DFT results

We ran LDA on germanium substituting for boron in β-CaB₂H₈ (P4₂/m, tetragonal) (1 in 8) and found that its total spin magnetic moment of the cell is 1 Bohr magnetons and its max. atomic spin moment m_s is 0.119 Bohr magnetons.

When a neutral vacancy on the palladium sublattice (site 3 of 7) in Pd₁₃Sn₂ (P1̄, triclinic) (30-atom cell, Pd-rich) is calculated with PBEsol, the E_form is 1.08 eV.

When VNi₆In (P4/mmm, tetragonal) is calculated with HSE12s (remark: doubtful: the average over energy may be far from the value at the Fermi level itself, and can even change the other way), the N(E) within ~0.4 eV of E_F is 0.304 states/eV per atom.

We ran r2SCAN on lead substituting for indium (12-fold site) in Ca₃In₄Ge₂ (P31m, trigonal) (1 in 12) and found that its N(E) within ~0.4 eV of E_F is 0.342 states/eV per atom.

When Ti₃S₅Te (P31m, trigonal) is calculated with PBEsol+DMFT, the maximum PM-phase persistent d-shell moment is 0.000 Bohr magnetons, the largest unscreened (instantaneous) d-shell local moment is 1.465 Bohr magnetons and the quasiparticle mass renormalisation is 1.078.

We ran SOGGA on iron substituting for cobalt in PdCoGe (P6̄2m, hexagonal) (1 in 9) (remark: not the ground state; doubtful: it includes the strain energy of another functional's geometry) and found that its ΔE_sub is 0.18 eV.

When a neutral Ag-on-Sc antisite (4-fold site) in Sc6AgTe2 (P-62m) (27-atom cell, from the pure elements) is calculated with HSE06 (remark: doubtful: it includes the strain energy of another functional's geometry), the E_form is 0.60 eV.

When RhPd2Cu5 (I4/mmm) is calculated with rev-vdW-DF2, the N(E) within ~0.4 eV of E_F is 0.923 states/eV per atom.

We ran r2SCAN+SOC on ordered WS₁.₅Te₀.₅ (C2/m, monoclinic) (remark: doubtful: it includes the strain energy of another functional's geometry) and found that its heat of formation is -0.66 eV/atom.

When Cr₂Co₅Ni (I4/mmm, tetragonal) is calculated with PBEsol (remark: doubtful), the K_0 is 230 GPa.

We ran rev-vdW-DF2 on IrP₂(010) surface (P2₁/c, monoclinic) (14.5 Å film) and found that its calculated energy gap is 0.00 eV. Experiment gives bulk IrP2 (arsenopyrite, P21/c) an optical gap of 1.0 eV (powder, 295 K, approximate, diffuse reflectance).

We ran OFR2 on ordered Ba₁.₅Sr₁.₅SnO (R3̄m, rhombohedral) and found that its average volume per atom is 29.1 Å^3/atom.